Within DFT (PBEsol), PtAu3Sn4 (P2/m, no. 10) is found to have an average Au-site bond length (8 nearest neighbors) of 2.833 Å.